Simulation summary

With PBEsol, we obtain for GaGe2Bi (I-42d) an elastic modulus C33 of 78.44 GPa, an elastic modulus C44 of 33.29 GPa, a ν_VRH of 0.279, a polycrystalline longitudinal sound velocity of 3.669 km/s, a S-wave velocity of the polycrystalline material of 2.031 km/s and an elastic-constant Debye temperature TD of 223.7 K.
With r2SCAN, we obtain for hexagonal Na8SbSe7 (P-6m2) (near configuration) (remark: doubtful) a binding energy Eb of the defect pair (negative for attraction) of -0.225 eV.
With HSE06, we obtain for a (100)-oriented surface of orthorhombic CuCaP2 (Cmcm) (thickness t = 10.2 Å) a theoretical band gap Eg of 0.00 eV.
With PBEsol, we obtain for Ta2Mn7FeCd2 (Pm) a DOS near EF (about ±0.4 eV) of 1.121 states/eV per atom, a spin polarization P close to the Fermi level of 29.67 %, a largest local magnetic moment (spin contribution) of 1.506 Bohr magnetons and a mixing enthalpy with respect to F-43m TaFe4Cd and F-43m TaMn4Cd of 2.442 meV atom⁻¹.
With r2SCAN, we obtain for the (11-20) surface of InGa3N2As2 (P3m1) (5.4 Å film) an IP of 5.26 eV.
Calculations on the (11-20) surface of KIrS2 (P-3m1) (11.0 Å film) with r2SCAN yield an IP of 3.47 eV.
Calculations on monoclinic Sn2Ge7Si7 (Pm) with r2SCAN+rVV10 yield a theoretical energy gap between occupied and unoccupied states of 0.082 eV.
With r2SCAN+rVV10, we obtain for the (010) surface of Sr2ScSbO6 (P21/c) (8.5 Å film) a specific surface energy of 1.69 J/m^2.
Calculations on CaC6 (P63/mmc) with HSEsol yield an elastic modulus C33 of 126.4 GPa, an elastic modulus C44 of 18.91 GPa and a ν_VRH of 0.237.
With r2SCAN, we obtain for the point defect Si_Sb in orthorhombic Ag2Na4PSb (Amm2) (site fraction 1/4) an a-axis length of 5.644 angstrom, a unit-cell parameter b of 8.878 angstrom, a lattice constant c of 7.516 angstrom, a mean dopant–neighbour distance over the 2 closest atoms of 2.478 angstrom and a per-atom volume change ΔV/V0 of -1.504 %.
With HISS, we obtain for a thin (001)-oriented layer of In2PdLa (with a thickness of about 11 Å) a work function Φ of 3.98 eV.
Calculations on La2Pd2Pt2AgGa3 (I212121) with optB88-vdW yield a DOS near EF (about ±0.4 eV) of 0.580 states/eV per atom.
With LDA, we obtain for a (100)-oriented surface of orthorhombic K2S3 (Cmc2_1) (thickness t = 3.6 Å) an electron affinity (EA) of 2.89 eV.
Calculations on the point defect Na_Ge in beta-MoGe2 (I4/mmm) (site fraction 1/18) with HSE06 yield a ΔE_sub of 2.69 eV.
Calculations on PtAuAg2 (R-3m) with r2SCAN yield an average volume per atom of 16.7 Å³/atom.
With PBEsol, we obtain for the (001) surface of NbRh (Pmma) (14.4 Å film) a specific surface energy of 2.56 J/m^2.
Calculations on As substituting for P (site 2 of 2) in HgP2 (Cm) (1 in 24) with HSE06+D3(BJ) yield a theoretical largest spacing between adjacent energy levels near the Fermi level of 0.704 eV and a theoretical energy gap between occupied and unoccupied states of 0.704 eV.
Calculations on an atomically thin sheet of rhombohedral SrS2O6 (R3) (1 ML) with SevenNet-0+D3(BJ) (machine-learned potential) yield a cleavage energy of 0.10 J/m^2.
With r2SCAN, we obtain for orthorhombic Al2GaAs3 (Cmc2_1) an average volume per atom of 22.9 Å³/atom.
With SevenNet-l3i5+D3(BJ) (machine-learned potential), we obtain for monoclinic ZrSrAs2O8 (C2/m) an arithmetic mean of the Voigt and Reuss shear moduli of 32.11 GPa, a Young's modulus E in the Hill approximation of 79.87 GPa, a ν_VRH of 0.244, a polycrystalline longitudinal sound velocity of 4.774 km/s, a S-wave velocity of the polycrystalline material of 2.779 km/s and an elastic-constant Debye temperature TD of 370.6 K.
Calculations on tetragonal Zr2HF (P-4m2) with r2SCAN yield a ρ of 5.795 g/cm3, an average distance from each atom to its closest neighbor of 2.070 angstrom, an average distance from H to its 4 nearest neighbors of 2.014 angstrom and an average distance from F to its 4 nearest neighbors of 2.238 angstrom.
Calculations on the point defect W_Si in B20 NiSi (P2_13) (site fraction 1/16) with HSE06 (remark: doubtful: it includes the strain energy of another functional's geometry) yield a ΔE_sub of 0.99 eV.
With rVV10, we obtain for an atomically thin sheet of trigonal InYSe3 (P3m1) (1 ML) (remark: doubtful: the gap is so narrow that the bands may be inverted) a harmonic mean of the directional hole effective masses of 0.358 m_e.
With HSE06+D3(BJ), we obtain for the neutral point defect Va_Hf (site 2 of 2) in monoclinic VZrHf2Se8 (P2/m) (calculated in a cell of 24 atoms) a net magnetic moment of the simulation cell (spin only) of 2.693 Bohr magnetons and a largest local magnetic moment (spin contribution) of 1.711 Bohr magnetons.